Simulation summary

Q: What does r2SCAN give for Cr3CdO6 (space group #146)?
A: The volume is 10.3 Å³ per atom.

Task: estimate the PBEsol result for EuLa3O4Se2 (space group #156).
Answer: energy to lift an f electron into the empty bands, in the Hubbard-I limit 8.0 eV

Q: What does r2SCAN give for AlIn3Te6 (space group #6)?
A: The shear modulus is 6 GPa and the Young's modulus is 16 GPa.

Q: What does r²SCAN+U give for CrAlNaF6 (space group #15)?
A: The density is 3.22 g/cm³.

Task: estimate the r2SCAN result for BiNpLi (space group #129).
Answer: volume 26.3 Å³ per atom

Task: estimate the r²SCAN+D4 result for (SClF2)(AsF6) (space group P21).
Answer: density 2.97 g/cm³ and energy above competing phases 10 meV/atom

Task: estimate the r²SCAN+U result for MnAgF5 (space group #15).
Answer: largest atomic moment 2.93 μB, magnetisation 0.35 T, size of the spin polarisation at Fermi level 100 % and lead of parallel spins over the best other order 27 meV per magnetic atom

Q: What does r²SCAN+U give for MnCo3F12 (space group #15)?
A: The net moment is 0.00 μB per atom.

Task: estimate the PBE result for VNa3Se4 (space group #114).
Answer: energy of formation -0.91 eV per atom

Q: What does r²SCAN+rVV10 give for VCsF6 (space group #148)?
A: The density is 3.85 g/cm³, the energy above competing phases is -151 meV/atom and the cohesive energy is 4.53 eV/atom.

Task: estimate the r2SCAN result for AgRb2C3 (space group #160).
Answer: density 2.94 g/cm³, energy above competing phases 335 meV/atom and cohesive energy 4.23 eV/atom

Task: estimate the r²SCAN+rVV10 result for Tl2C15F2 (space group #1).
Answer: shear modulus 70 GPa and Young's modulus 171 GPa